Mo₂NbSi₆ (space group C222) by HSE12s -> V/N 13.5 A^3/atom
Br₅IInNa₂Sb (space group P1) by PET-MAD-S 1.6 (machine-learned potential) -> ΔHf -1.19 eV/atom
Fe₂Hf₃Ni (space group P4/mmm), +1% uniaxial strain along [100] by HSE06 -> computed bandgap energy 0.00 eV
Sr2CN2F2 (space group P-3m1), +0.5% uniaxial strain along [1-100] by optPBE-vdW -> lowest zone-center optical phonon frequency (negative if imaginary) 67.06 cm-1